formula	system	theory	remark	result
reaction cyclo[C(CH2CH3)CH2CH2CHCH]* → EtCpH* + H* on Ir(111)	EtCpH: 1-ethylcyclopentadiene	r2SCAN+rVV10//rev-vdW-DF2	not checked against measurements	energy change of the surface reaction, each species adsorbed on its own -0.57 eV
the reaction MoCl* → Mo* + Cl* on Mo(321)	-	rev-vdW-DF2	this method puts whole depositions too far uphill	energy change of the surface reaction, each species adsorbed on its own -0.07 eV
a-SiO2 slab with 4.1 surface OH per nm²	reaction O-[C4H12NSi]* + HfCl4 → O-HfCl3* + [C4H12NSi]Cl at a full inhibitor layer of bis(dimethylamino)dimethylsilane (bound by SiMe2(NMe2)2 + H* → SiC4H12N* + C2H7N; 2.1 per nm²), surface cell area 1.45 nm²	optB88-vdW//r2SCAN+rVV10	not checked against measurements; one patch of a glass that a learned potential made; other bonds change too; the slab has a lower form	energy of the adsorbed products relative to the separated reactants -0.79 eV; ΔE, separated reactants → separated products 0.10 eV
bare Ru(0001)	reaction Ru(EtCp)2 → C14H17Ru* + H* (by C-H scission; Ru(EtCp)2 = bis(ethylcyclopentadienyl)ruthenium) at a full inhibitor layer of (dimethylamino)trimethylsilane (bound by SiMe3(NMe2) → SiC5H14N* + ½ H2; 1.9 per nm²), 1.57 nm² cell	rev-vdW-DF2//r2SCAN+rVV10	not checked against measurements; the inhibitors move aside, over an unknown barrier	energy of the adsorbed products relative to the separated reactants -0.14 eV
CH3CH2CH2CH* → CH3CH2CH2C* + H* on Co(0001)	-	optB88-vdW//rev-vdW-DF2	not checked against measurements	energy change of the surface reaction, each species adsorbed on its own -0.57 eV
breakdown of CHC(O)O already adsorbed on copper (111) into CO2* and CH*	-	r2SCAN+rVV10//rev-vdW-DF2	not checked against measurements	energy change of the surface reaction, each species adsorbed on its own 0.25 eV
dissociation of adsorbed WO(N(CH3)2) into adsorbed WO and adsorbed N(CH3)2 on W(110)	-	r2SCAN+rVV10//rev-vdW-DF2	this method puts whole depositions too far uphill	energy change of the surface reaction, each species adsorbed on its own 0.86 eV
the reaction SiH3F* → SiH2F* + H* on Si-terminated C49-TiSi2(021) (axes a < c < b)	-	r2SCAN+rVV10//rev-vdW-DF2	not checked against measurements	energy change of the surface reaction, each species adsorbed on its own -1.11 eV
Si(100)-(2×1) passivated with one F per dimer atom (two per dimer)	etch step (*Si)SiF3 + F2(g) → *SiF + SiF4(g) (F2 breaking the last Si-Si back bond; once the site has reacted with 2 F2), 1.18 nm² supercell	rev-vdW-DF2//r2SCAN+rVV10	not checked against measurements	E_rxn, isolated reactants to isolated products -7.49 eV
a-HfO2 slab with 6.7 surface OH per nm²	reaction O-H* + MoO2Br2 → O-MoOBr2(OH)*, surface cell area 1.19 nm²	ωB97M-V//r2SCAN+rVV10	not checked against measurements; one patch of a glass that a learned potential made	energy of the adsorbed products relative to the separated reactants -1.61 eV
ring opening of adsorbed cyclo[CCCHCHCH] to CCHCHCHC* on Rh(211)	-	rev-vdW-DF2	not checked against measurements	energy change of the surface reaction, each species adsorbed on its own -1.00 eV
the reaction Ti(N(CH3)2)2(NH2)(Cp)* → Ti(N(CH3)2)(NH2)(Cp)* + N(CH3)2* on N/Ti-terminated TiN(100)	-	rev-vdW-DF2	this method puts whole depositions too far uphill	energy change of the surface reaction, each species adsorbed on its own -0.59 eV
SiH2OCH(CH2N(CH3)2)(CH3)* → SiHOCH(CH2N(CH3)2)(CH3)* + H* on the Si-terminated NiSi2(111) surface	-	r2SCAN+rVV10//rev-vdW-DF2	not checked against measurements	energy change of the surface reaction, each species adsorbed on its own 0.20 eV
a-TiO2 slab with 4.1 surface OH per nm²	reaction [C4H9S]* + MoCl5 → Cl* + [C4H9S]MoCl4 at a full inhibitor layer of butanethiol (bound by BuSH + OH* → C4H9S* + H2O; 2.7 per nm²), less one molecule per cell,, surface cell area 1.46 nm²	HSE06-D3(BJ)//r2SCAN+rVV10	not checked against measurements; one patch of a glass that a learned potential made; the separated products may be too high	ΔE, separated reactants → separated products -0.56 eV
dissociation of adsorbed OH into adsorbed H and O on Si-terminated Mo3Si(110)	-	optB88-vdW//rev-vdW-DF2	not checked against measurements	energy change of the surface reaction, each species adsorbed on its own 0.07 eV
AlHF_ad → AlH_ad + F_ad on Al-terminated γ-TiAl (110)	-	RPBE//rev-vdW-DF2	this method puts whole depositions too far uphill	energy change of the surface reaction, each species adsorbed on its own 0.33 eV